Relaxed structures from a DFT study of interstitial O near the interface of amorphous HfO2 on amorphous InGa3Zn2O8

They can include metastable forms and reference structures, such as a clean host or a free molecule. Learned potentials proposed many of the starting structures, and made any amorphous part.

A periodic cell (Ga30Hf40In10O161Zn20, charge -2), relaxed in r2SCAN:
261
Lattice="11 0 0 0 11 0 0 0 25.96" pbc="T T T"
O 6.267 8.389 0.013
Ga 0.827 4.859 0.193
O 0.569 1.322 0.374
Ga 1.788 9.36 0.562
O 4.489 5.747 0.713
O 4.256 10.974 0.651
O 0.542 8.031 0.813
O 10.247 5.853 0.945
O 3.419 8.454 0.911
Zn 4.722 1.882 0.973
In 9.707 2.421 1.106
O 7.682 9.959 1.33
O 1.811 5.512 1.668
O 7.157 5.886 1.712
Zn 7.257 0.849 1.758
Zn 7.051 7.994 1.81
In 9.744 9.846 1.882
O 0.973 10.36 1.936
Zn 5.682 4.571 1.996
Ga 1.353 1.285 2.141
O 3.106 1.998 2.13
O 6.203 2.616 2.091
Ga 4.46 9.765 2.095
Ga 0.516 6.789 2.283
O 0.538 3.032 2.367
O 9.014 7.79 2.356
O 8.891 3.776 2.503
Ga 8.89 5.664 2.53
In 3.458 6.718 2.475
O 9.244 0.896 2.568
Zn 2.579 3.807 2.653
O 5.202 8.062 2.829
O 5.749 0.043 2.956
O 1.709 7.873 3.183
O 4.236 4.771 3.289
O 3.289 10.219 3.442
Zn 7.492 3.039 3.529
O 10.59 5.806 3.55
Zn 4.065 1.024 3.718
Ga 1.455 9.702 3.755
Ga 0.107 4.059 3.886
O 10.307 9.646 4.005
O 1.119 0.79 4.064
O 8.199 6.024 4.32
O 1.854 4.246 4.513
In 9.044 7.956 4.528
Ga 6.63 10.588 4.497
In 10.003 0.791 4.636
O 7.067 8.822 4.633
O 3.549 6.719 4.734
Ga 5.466 7.76 4.673
O 10.161 2.97 5.04
O 3.711 2.272 5.079
O 6.692 3.531 5.113
Ga 3.521 4.817 5.109
O 7.996 0.611 5.237
O 1.636 9.285 5.583
Ga 7.307 5.144 5.651
O 5.982 6.393 5.754
O 5.535 0.188 5.855
In 1.959 1.473 5.931
Ga 2.745 7.895 5.888
Zn 5.218 2.745 6.177
O 4.546 8.583 6.185
O 9.693 7.98 6.491
O 10.928 0.43 6.598
Zn 0.047 9.376 6.711
Ga 10.438 3.443 6.809
O 4.194 4.423 6.788
Ga 7.176 0.532 6.989
O 10.606 5.242 7.041
O 1.178 2.919 7.21
Ga 4.551 10.177 7.186
O 3.056 0.325 7.309
O 8.024 5.139 7.37
O 2.107 7.144 7.404
Zn 5.769 7.321 7.381
O 6.453 2.158 7.593
Ga 9.268 6.557 7.591
O 9.345 2.407 7.847
O 8.564 10.643 7.937
Zn 1.045 5.686 8.131
O 6.131 10.363 8.189
Ga 10.05 0.685 8.295
O 7.424 7.597 8.404
O 0.494 9.834 8.621
Ga 4.234 4.619 8.702
O 3.584 9.228 8.678
O 4.679 6.615 8.814
Ga 2.273 10.504 8.801
In 7.764 3.432 8.851
Zn 1.683 2.728 8.985
Ga 3.019 7.45 9.011
Ga 7.642 9.365 9.005
Zn 5.426 1.464 9.078
O 3.766 2.832 9.094
O 10.377 6.862 9.146
O 2.452 5.399 9.428
O 6.024 4.5 9.527
O 1.826 0.864 9.929
Ga 0.004 8.646 10.001
In 6.438 6.5 10.122
O 10.005 0.948 10.165
O 7.177 1.693 10.195
O 9.191 9.109 10.203
O 4.451 0.461 10.329
O 1.808 7.956 10.31
O 9.088 4.154 10.356
Ga 9.631 5.885 10.582
O 1.02 3.286 10.693
O 6.637 9.166 10.689
In 3.283 2.035 11.065
Ga 8.495 0.694 11.206
O 8.185 6.775 11.222
Zn 0.536 0.433 11.319
Ga 1.812 4.897 11.279
Ga 5.324 10.299 11.389
O 3.479 4.092 11.579
O 0.129 5.738 11.606
O 5.18 6.649 11.774
Ga 8.189 8.642 11.808
O 0.61 9.522 11.776
Zn 6.573 2.481 11.894
In 10.16 3.148 11.968
Ga 2.15 8.408 12.132
O 3.996 9.265 12.293
Ga 4.697 5.059 12.464
O 8.749 10.371 12.504
O 6.163 0.441 12.572
O 8.383 1.982 12.568
O 2.253 6.647 12.784
O 0.229 1.538 12.859
O 3.041 1.197 12.953
O 5.91 3.807 13
Zn 5.543 7.917 13.184
O 1.34 4.08 13.278
O 7.366 8.247 13.411
Zn 10.427 9.661 13.449
O 10.202 7.684 13.469
O 9.701 4.415 13.625
Hf 0.154 5.861 13.707
Zn 3.438 10.416 13.778
Hf 1.732 2.311 13.99
Hf 7.387 0.704 14.217
O 2.142 8.769 14.186
O 4.256 5.398 14.272
Zn 8.65 7.457 14.624
Hf 3.126 7.035 14.745
O 5.913 2.028 14.984
O 4.885 8.027 14.983
O 0.209 10.489 15.004
Hf 5.401 3.95 15.11
O 8.711 2.175 15.22
O 1.54 5.848 15.252
O 5.882 10.58 15.345
O 8.591 10.575 15.275
O 3.33 2.797 15.486
O 7.116 4.989 15.471
Hf 8.969 4.161 15.609
O 9.973 5.976 15.571
O 3.068 10.857 15.595
O 0.757 1.962 15.723
Hf 9.971 0.793 16.065
Hf 4.621 0.999 16.209
Hf 1.476 9.489 16.18
O 7.807 7.72 16.316
Hf 6.117 8.888 16.494
O 2.648 7.748 16.651
O 10.919 8.072 16.757
O 10.913 4.026 16.912
Hf 0.54 6.137 16.981
Hf 1.859 2.987 17.148
O 5.345 4.051 17.126
O 8.41 4.34 17.59
O 5.377 7.243 17.586
O 10.196 10.379 17.577
O 5.975 1.26 17.696
Hf 6.801 5.694 17.749
Hf 9.114 8.519 17.773
O 9.507 1.811 17.875
O 3.489 1.882 17.907
O 2.145 10.095 17.949
O 2.092 4.872 17.951
O 7.463 9.72 17.95
O 4.894 9.796 17.953
Hf 3.598 8.163 18.458
O 1.045 1.831 18.6
O 8.186 6.87 18.735
Hf 5.286 2.903 18.841
Hf 9.997 3.649 18.791
O 10.697 5.772 18.849
O 1.612 7.594 19.075
Hf 10.04 0.446 19.276
Hf 2.644 0.52 19.344
Hf 6.392 10.975 19.264
O 6.049 4.859 19.42
O 10.069 8.453 19.583
O 3.773 6.481 19.66
O 6.911 2.153 19.855
Hf 1.73 5.675 19.882
O 4.612 0.973 20.034
O 3.246 9.48 20.147
O 8.797 4.523 20.17
O 0.746 10.825 20.214
O 8.333 10.838 20.166
O 0.675 3.949 20.291
O 4.153 3.477 20.428
Hf 9.412 6.483 20.417
O 9.812 2.133 20.468
Hf 0.901 8.806 20.561
O 6.122 9.762 20.975
Hf 4.706 5.359 21.142
O 2.336 1.649 21.16
Hf 7.648 3.29 21.32
O 0.348 6.793 21.277
O 8.053 7.692 21.355
Hf 0.527 2.362 21.507
O 2.61 5.598 21.719
Hf 8.085 9.636 21.838
Hf 4.343 9.069 21.883
Hf 4.193 2.032 21.999
O 6.597 4.909 21.976
O 5.268 7.198 22.013
O 10.243 9.497 21.963
O 2.247 8.441 22.169
O 9.073 5.633 22.423
O 6.207 2.164 22.53
O 4.199 10.988 22.537
O 4.204 3.992 22.893
Hf 7.205 6.667 22.935
O 8.684 2.803 22.996
O 0.436 3.505 23.132
Hf 1.594 6.752 23.061
O 0.394 0.955 23.23
O 7.182 8.705 23.517
O 8.645 10.77 23.521
Hf 10.645 10.174 23.772
Hf 9.608 4.407 23.909
O 3.13 1.731 24.042
O 0.292 8.211 23.968
O 4.246 8.94 24.026
Hf 7.075 2.203 24.423
O 3.081 6.37 24.389
O 0.281 5.8 24.512
O 5.774 5.975 24.465
Hf 3.885 10.879 24.565
O 6.044 0.315 24.699
Hf 1.221 2.191 24.663
O 8.487 6.537 24.694
Hf 4.102 4.49 24.773
O 1.88 10.299 24.958
O 7.979 3.937 25.09
Hf 7.471 9.966 25.167
O 5.378 3.01 25.401
Hf 10.171 7.377 25.407
Hf 4.606 7.468 25.359
O 10.638 3.502 25.538
O 2.29 3.839 25.468
O 9.584 9.42 25.535
Zn 7.182 5.521 25.811
O 8.184 1.273 25.91

A periodic cell (Ga30Hf40In10O161Zn20, charge -2), relaxed in r2SCAN:
261
Lattice="11 0 0 0 11 0 0 0 25.96" pbc="T T T"
O 6.265 8.39 -0.002
Ga 0.833 4.86 0.175
O 0.6 1.342 0.397
Ga 1.782 9.37 0.556
O 4.231 10.994 0.644
O 4.484 5.757 0.703
O 0.548 8.029 0.787
O 10.241 5.853 0.937
O 3.421 8.468 0.893
Zn 4.71 1.894 0.983
In 9.73 2.426 1.121
O 7.68 9.968 1.314
Zn 7.256 0.868 1.716
O 1.808 5.511 1.654
O 7.167 5.892 1.692
Zn 7.057 7.995 1.792
In 9.742 9.86 1.879
O 0.977 10.364 1.941
Zn 5.673 4.602 1.988
O 6.198 2.65 2.062
Ga 4.464 9.784 2.08
Ga 1.367 1.29 2.175
O 3.119 2.012 2.173
Ga 0.504 6.787 2.265
O 9.023 7.806 2.339
O 0.549 3.03 2.413
O 8.898 3.771 2.52
Ga 8.898 5.659 2.515
In 3.443 6.756 2.45
O 9.245 0.905 2.569
Zn 2.584 3.828 2.674
O 5.205 8.085 2.813
O 5.75 0.076 2.927
O 1.696 7.878 3.148
O 4.234 4.844 3.292
Zn 7.471 3.037 3.506
O 10.591 5.805 3.545
O 3.304 10.19 3.456
Zn 4.032 1.002 3.763
Ga 1.454 9.692 3.76
Ga 0.133 4.076 3.929
O 10.29 9.662 4.001
O 1.143 0.765 4.096
O 8.194 6.051 4.279
Ga 6.682 10.632 4.439
O 1.882 4.318 4.524
In 9.033 7.975 4.515
In 10.037 0.812 4.645
O 7.05 8.86 4.64
Ga 5.425 7.821 4.666
O 3.533 6.825 4.754
O 10.275 2.969 5.123
O 6.642 3.565 5.063
Ga 3.524 4.941 5.098
O 8.024 0.648 5.221
O 3.656 2.184 5.167
Ga 7.282 5.173 5.583
O 1.59 9.251 5.58
O 5.982 6.445 5.707
O 5.57 0.244 5.783
Ga 2.722 7.916 5.989
In 1.927 1.421 6.051
Zn 5.167 2.812 6.16
O 4.523 8.613 6.263
O 9.699 7.961 6.471
O 10.929 0.414 6.635
O 4.235 4.535 6.733
Zn 0.027 9.362 6.743
Ga 10.594 3.431 6.909
Ga 7.202 0.58 6.97
O 10.669 5.239 7.131
Ga 4.624 10.277 7.064
O 3.017 0.098 7.346
O 8.041 5.144 7.279
O 1.249 2.81 7.424
Zn 5.772 7.325 7.357
O 6.445 2.184 7.524
Ga 9.274 6.553 7.586
O 2.093 7.251 7.552
O 9.366 2.442 7.857
O 8.561 10.698 7.946
O 6.132 10.342 8.131
Ga 10.075 0.73 8.337
Zn 1.02 5.716 8.322
O 7.469 7.577 8.312
In 7.75 3.502 8.684
Ga 4.258 4.684 8.66
O 0.457 9.75 8.651
O 4.665 6.656 8.784
Ga 7.645 9.341 8.916
Ga 2.223 10.421 8.894
O 3.857 2.926 8.961
Zn 5.345 1.691 9.079
O 10.289 6.84 9.2
Ga 2.977 7.397 9.2
O 3.662 9.224 9.181
Zn 1.971 2.581 9.285
O 6.074 4.586 9.505
O 2.507 5.464 9.551
O 1.79 0.773 9.966
In 6.408 6.598 10.096
Ga 10.899 8.653 10.081
O 9.96 0.965 10.194
O 7.083 1.956 10.165
O 9.073 9.124 10.201
O 4.536 0.574 10.36
O 1.666 7.948 10.402
O 0.72 3.491 10.473
O 8.805 4.208 10.533
O 6.425 8.955 10.507
Ga 9.553 5.916 10.673
Ga 4.762 9.815 10.654
Ga 8.335 0.893 11.065
Ga 1.756 4.791 11.33
O 8.104 6.822 11.276
Zn 0.569 0.412 11.36
Zn 7.273 3.519 11.608
O 3.409 3.861 11.627
O 0.061 5.789 11.651
O 5.118 6.596 11.747
Ga 7.987 8.74 11.752
In 4.571 1.953 11.927
O 0.417 9.499 11.875
In 10.25 3.135 11.983
Ga 2.008 8.371 12.232
O 3.842 9.152 12.169
O 8.26 10.54 12.3
Ga 4.527 5.037 12.399
O 8.322 2.1 12.521
O 5.77 3.655 12.762
O 2.252 6.53 12.773
O 5.69 0.377 12.861
O 0.173 1.478 12.902
O 2.995 1.126 12.974
Zn 5.454 7.933 13.111
O 1.233 4.025 13.179
O 7.276 8.287 13.388
O 10.151 7.673 13.538
O 9.652 4.416 13.618
Zn 10.291 9.65 13.609
Zn 4.004 10.515 13.634
Hf 0.118 5.862 13.729
Hf 1.732 2.269 13.939
Hf 7.369 0.691 14.034
O 4.287 5.332 14.234
O 2.069 8.585 14.19
Zn 8.548 7.408 14.56
Hf 3.126 6.939 14.745
O 5.889 2.04 14.949
O 4.855 8.027 14.941
O 8.82 10.548 14.857
O 0.35 10.519 15.028
Hf 5.431 3.939 15.135
O 8.675 2.133 15.213
O 1.549 5.725 15.247
O 7.149 4.934 15.354
O 6.087 10.595 15.444
O 3.302 2.767 15.452
O 3.297 10.675 15.466
Hf 8.997 4.117 15.612
O 9.992 5.945 15.602
O 0.746 1.971 15.687
Hf 10.003 0.784 15.982
Hf 1.625 9.463 16.066
Hf 4.669 0.966 16.192
O 7.807 7.691 16.286
Hf 6.116 8.846 16.478
O 2.657 7.63 16.657
O 10.966 8.087 16.741
O 10.932 4.01 16.924
Hf 0.584 6.155 16.976
Hf 1.865 2.984 17.112
O 5.35 4.043 17.111
O 10.045 10.379 17.508
O 8.39 4.327 17.57
O 5.372 7.192 17.571
O 5.998 1.243 17.696
Hf 9.144 8.479 17.738
O 9.542 1.823 17.823
Hf 6.805 5.681 17.793
O 3.511 1.856 17.859
O 7.46 9.656 17.93
O 2.21 10.089 17.871
O 2.115 4.85 17.96
O 4.916 9.748 17.966
Hf 3.603 8.124 18.451
O 1.073 1.805 18.561
O 8.177 6.852 18.738
Hf 5.282 2.868 18.84
Hf 10.002 3.64 18.774
O 10.7 5.765 18.831
O 1.615 7.574 19.062
Hf 10.035 0.44 19.215
Hf 6.394 10.922 19.231
Hf 2.644 0.5 19.298
O 6.046 4.832 19.429
O 10.076 8.431 19.556
O 3.776 6.463 19.664
O 6.906 2.145 19.853
Hf 1.729 5.652 19.873
O 4.607 0.96 20.008
O 3.234 9.459 20.131
O 0.742 10.788 20.134
O 8.335 10.818 20.128
O 8.798 4.513 20.16
O 0.669 3.93 20.278
O 9.819 2.108 20.434
O 4.141 3.461 20.416
Hf 9.417 6.47 20.409
Hf 0.903 8.79 20.545
O 6.12 9.748 20.961
O 2.321 1.619 21.141
Hf 4.696 5.341 21.153
Hf 7.637 3.288 21.309
O 0.346 6.778 21.267
O 8.063 7.686 21.346
Hf 0.52 2.343 21.495
O 2.602 5.582 21.716
Hf 8.087 9.633 21.813
Hf 4.336 9.06 21.868
O 10.249 9.499 21.937
Hf 4.181 2.015 21.981
O 6.592 4.906 21.974
O 5.262 7.19 22.005
O 2.244 8.432 22.161
O 9.072 5.626 22.417
O 6.196 2.161 22.524
O 4.201 10.979 22.524
O 4.197 3.982 22.882
Hf 7.204 6.668 22.925
O 8.685 2.79 22.974
O 0.435 3.492 23.122
Hf 1.589 6.745 23.052
O 0.388 0.95 23.225
O 7.172 8.707 23.495
O 8.643 10.762 23.5
Hf 10.641 10.166 23.752
Hf 9.613 4.39 23.89
O 0.281 8.204 23.947
O 3.125 1.722 24.021
O 4.238 8.938 24.014
Hf 7.069 2.203 24.412
O 3.077 6.368 24.379
O 0.276 5.795 24.503
O 5.769 5.974 24.453
Hf 3.882 10.877 24.555
O 6.043 0.311 24.7
Hf 1.223 2.182 24.66
O 8.477 6.557 24.684
Hf 4.103 4.488 24.762
O 1.871 10.305 24.947
O 7.973 3.943 25.059
Hf 7.472 9.959 25.148
Hf 4.604 7.468 25.344
O 5.37 3.005 25.388
Hf 10.167 7.379 25.395
O 10.637 3.5 25.536
O 2.292 3.833 25.453
O 9.585 9.424 25.521
Zn 7.184 5.522 25.794
O 8.196 1.289 25.898

A periodic cell (Ga30Hf40In10O161Zn20, net moment 2 μB), relaxed in r2SCAN:
261
Lattice="11 0 0 0 11 0 0 0 25.96" pbc="T T T"
O 6.33 8.41 0.048
Ga 0.884 4.842 0.204
O 0.632 1.31 0.351
Ga 1.827 9.345 0.538
O 4.285 0.019 0.634
O 4.463 5.838 0.646
O 0.53 8.06 0.848
O 3.477 8.487 0.879
Zn 4.828 1.916 1.018
O 10.295 5.834 0.971
In 9.756 2.431 1.098
O 7.751 9.972 1.337
Zn 7.311 0.833 1.71
O 1.856 5.486 1.683
O 7.159 5.763 1.811
Zn 7.08 7.917 1.8
In 9.837 9.814 1.832
O 1.07 10.361 1.933
Ga 4.5 9.756 2.039
Ga 1.433 1.275 2.111
O 3.186 2.008 2.152
O 6.365 2.49 2.206
O 0.613 3.008 2.347
Ga 0.584 6.77 2.288
O 8.996 7.782 2.32
In 3.544 6.702 2.413
O 9.341 0.883 2.534
Ga 8.94 5.641 2.539
O 9.021 3.735 2.633
Zn 2.621 3.799 2.688
Zn 6.013 4.372 2.715
O 5.25 8.047 2.85
O 5.797 10.988 2.881
O 1.804 7.867 3.121
O 4.232 4.826 3.363
O 3.39 10.17 3.463
O 10.637 5.826 3.567
Zn 4.115 0.988 3.689
Ga 1.568 9.664 3.734
Zn 7.894 2.644 3.803
Ga 0.087 4.035 3.832
O 10.334 9.631 3.963
O 1.203 0.751 4.061
O 8.248 6.084 4.308
Ga 6.764 10.619 4.375
O 1.834 4.199 4.539
In 9.096 7.974 4.511
In 10.12 0.733 4.602
Ga 5.467 7.847 4.697
O 7.116 8.872 4.698
O 6.584 3.722 4.753
O 3.458 6.795 4.848
O 8.006 0.902 5.004
O 10.212 2.942 5.049
O 3.711 2.125 5.125
Ga 3.404 4.955 5.141
Ga 7.292 5.203 5.555
O 1.639 9.279 5.578
O 5.662 0.234 5.722
O 5.934 6.412 5.702
In 1.967 1.391 5.968
Zn 5.184 2.937 5.994
Ga 2.725 7.926 6.069
O 4.542 8.615 6.283
O 9.77 7.971 6.468
O 10.941 0.41 6.597
Zn 0.078 9.371 6.747
Ga 10.57 3.463 6.806
O 4.115 4.483 6.788
Ga 7.162 0.717 6.905
Ga 4.664 10.316 6.97
O 10.654 5.252 7.113
O 8.052 5.112 7.229
O 1.24 2.806 7.298
O 3.065 0.115 7.361
O 6.369 2.319 7.377
Zn 5.682 7.217 7.392
Ga 9.21 6.586 7.555
O 9.333 2.487 7.748
O 2.05 7.391 7.679
O 8.519 10.681 7.667
O 6.074 10.449 8.142
Ga 9.951 0.771 8.214
O 7.456 7.566 8.171
Zn 0.989 5.824 8.261
In 7.748 3.543 8.711
Ga 4.25 4.666 8.69
Ga 7.574 9.35 8.725
O 0.516 9.817 8.665
O 4.564 6.659 8.853
Ga 2.28 10.414 8.896
Zn 5.418 1.683 9.058
Zn 1.899 2.571 9.057
O 3.852 2.9 9.224
O 10.276 6.867 9.168
O 6.048 4.619 9.393
Ga 2.867 7.406 9.4
O 3.573 9.175 9.39
O 2.429 5.475 9.571
O 7.242 1.744 9.688
Ga 10.796 8.706 9.992
O 8.982 9.198 10.011
O 2.049 0.796 10.05
O 9.962 0.972 10.071
In 6.325 6.564 10.141
O 4.766 0.539 10.422
O 6.411 8.822 10.351
O 8.86 4.179 10.522
O 1.011 3.267 10.583
Ga 9.608 5.892 10.624
O 1.442 7.922 10.616
Ga 4.836 9.762 10.681
Ga 8.264 1.002 10.941
Zn 0.598 0.378 11.19
O 8.135 6.796 11.163
Ga 1.836 4.806 11.306
In 3.586 1.893 11.472
O 0.051 5.461 11.625
Ga 7.952 8.742 11.559
In 10.331 3.086 11.846
O 3.448 3.966 11.809
O 10.977 9.572 11.839
O 5.113 6.604 11.862
O 7.898 10.601 12.088
Zn 7.819 4.078 12.324
O 8.199 2.123 12.431
O 4.394 9.321 12.379
Ga 1.078 8.089 12.525
Ga 4.665 5.025 12.627
O 5.303 1.226 12.719
O 10.76 1.208 12.712
O 2.1 6.355 12.847
O 2.449 0.922 12.933
O 6.149 4.078 13.092
Zn 9.695 10.586 13.071
Zn 5.641 8.02 13.16
O 0.972 3.638 13.276
O 7.543 8.236 13.287
O 10.526 7.408 13.403
O 9.353 4.492 13.532
Zn 3.351 10.302 13.599
Hf 0.197 5.509 13.789
Hf 6.946 1.102 13.98
O 2.006 8.673 14.094
Hf 1.157 1.857 14.213
O 4.295 5.254 14.469
Zn 8.887 7.431 14.478
O 8.604 0.012 14.65
Hf 3.128 6.93 14.705
O 5.157 2.007 14.941
O 4.901 7.968 14.947
O 7.59 2.662 15.139
O 10.335 2.444 15.205
Hf 5.794 3.965 15.174
O 0.431 0.073 15.271
O 1.611 5.689 15.303
O 6.044 10.623 15.29
O 3.128 10.606 15.488
O 10.084 5.841 15.59
O 2.322 2.533 15.66
Hf 9.059 4.06 15.709
O 7.238 5.271 15.692
Hf 9.702 0.788 16.081
O 8.03 8.025 16.084
Hf 1.461 9.523 16.173
Hf 4.596 0.676 16.353
Hf 6.179 8.845 16.367
O 2.635 7.702 16.595
O 10.947 8.082 16.699
Hf 0.676 6.192 17.025
O 0.07 3.988 17.084
O 5.38 4.029 17.153
Hf 1.911 3.102 17.448
O 10.126 10.355 17.512
O 5.491 7.267 17.584
O 6.061 1.23 17.698
O 8.459 4.281 17.65
O 4.83 9.836 17.669
Hf 6.823 5.644 17.801
Hf 9.12 8.5 17.773
O 9.418 1.811 17.859
O 2.166 10.071 17.912
O 3.549 1.855 17.953
O 2.271 5.025 17.999
O 7.442 9.681 17.959
Hf 3.651 8.146 18.398
O 0.997 1.656 18.552
O 8.238 6.852 18.667
Hf 10.015 3.638 18.844
Hf 5.345 2.853 18.854
O 10.752 5.776 18.864
O 1.667 7.595 19.04
Hf 10.183 0.453 19.219
Hf 6.545 0.025 19.309
Hf 2.729 0.452 19.38
O 6.134 4.769 19.491
O 10.126 8.438 19.581
O 3.861 6.528 19.698
O 6.997 2.116 19.868
Hf 1.799 5.699 19.916
O 4.702 0.95 20.031
O 3.388 9.473 20.071
O 0.836 3.875 20.164
O 8.873 4.536 20.243
O 0.831 10.766 20.223
O 8.47 10.828 20.153
O 9.909 2.115 20.447
O 4.202 3.464 20.444
Hf 9.467 6.5 20.428
Hf 0.93 8.774 20.566
O 6.22 9.784 20.983
O 2.391 1.626 21.118
Hf 4.756 5.357 21.184
Hf 7.646 3.316 21.334
O 0.401 6.768 21.279
O 8.085 7.689 21.334
Hf 0.595 2.364 21.509
O 2.666 5.586 21.737
Hf 8.178 9.63 21.83
Hf 4.422 9.065 21.865
Hf 4.23 2.043 22.021
O 6.643 4.923 22.027
O 5.336 7.203 22.048
O 10.322 9.458 21.977
O 2.315 8.43 22.125
O 6.24 2.171 22.534
O 9.145 5.695 22.465
O 4.244 10.989 22.516
O 4.259 4.004 22.927
O 8.702 2.846 22.992
Hf 7.278 6.671 22.973
O 0.471 3.526 23.109
Hf 1.649 6.758 23.078
O 0.454 0.961 23.204
O 7.289 8.695 23.538
O 8.724 10.773 23.511
Hf 10.729 10.168 23.778
Hf 9.634 4.423 23.939
O 3.168 1.73 24.01
O 0.351 8.196 23.989
O 4.308 8.96 24.001
Hf 7.108 2.198 24.423
O 3.145 6.39 24.351
O 0.336 5.796 24.539
O 5.852 5.968 24.486
Hf 1.269 2.2 24.648
Hf 3.926 10.88 24.552
O 6.099 0.312 24.685
Hf 4.159 4.509 24.828
O 8.518 6.454 24.77
O 1.909 10.281 24.927
O 8.055 3.878 25.17
Hf 7.542 9.98 25.154
Hf 4.676 7.47 25.33
O 5.442 3.01 25.422
Hf 10.201 7.351 25.415
O 10.694 3.494 25.533
O 2.343 3.833 25.469
O 9.638 9.416 25.528
O 8.24 1.229 25.898
Zn 7.138 5.4 25.904
